crystal & symmetry & method & electron effective mass [mₑ] \\
\hline
tetragonal LiCd₂GaS₄ & I-42m & TASK & 0.29 \\